When the band of the symmetric C-H stretch of CH3 bonded to N (6 modes per cell) at the reacting site after the step Zn-O-H* + Hf(NMe2)4 → Zn-O-Hf(NMe2)3* + HNMe2 (earlier: ZnMe2 binds at O-H and loses Me as CH4, then H2O replaces the grafted group's Me with OH, releasing CH4) on hydroxylated (101) face of α-cristobalite SiO₂ with 4.9 OH nm⁻² present as single silanols (lateral cell size 1.6 nm²) is calculated with r2SCAN+rVV10 (remark: such values missed their lab check in r2SCAN+rVV10; the product may have lower forms), the harmonic wavenumber (intensity-weighted mean) is 2945 cm-1, the anharmonic wavenumber (Morse estimate) is 2815 cm-1 and the harmonic wavenumber with D in place of H is 2114 cm-1. When the reaction H2 → H* + H* (dissociative adsorption) on bare InP(110) surface (1.47 nm² slab cell) is calculated with r2SCAN+rVV10, the Bader charge of the reacting In atom at the transition state is 0.96 e and the Bader charge of the reacting P atom at the transition state is -0.78 e. When the gas-phase dissociative electron attachment e⁻ + YCl2(OSiMe3) → YCl(OSiMe3) + Cl⁻ is calculated with CCSD(T)//ωB97X-D3(BJ) (remark: not checked against measurements), the thermochemical threshold energy at 0 K is 1.78 eV. When an interstitial Ir solute atom in hydrogenated amorphous silicon carbonitride SiCN:H (21% H) (charge: 0, configurational average over supercells) is calculated with HSE06 on r2SCAN geometries (remark: not checked against measurements; the glass is a bond-switching model; charge or spin leaves the guest in some cells; the guest binds to a flaw of the glass in some cells; the glass settles at the lowest site, which raises the barrier; a lower path may be missing), the barrier to migrate 10 Å from its lowest site is 5.15 eV.